Simulation summary

| Crystal | Method | Grain boundary energy per unit area [J/m^2] | Excess volume per unit grain boundary area [angstrom] |
|---|---|---|---|
| coincidence site lattice grain boundary in molybdenum (Σ = 17, (530) boundary plane) | PET-MAD (a learned potential) | 1.781 | 0.168 |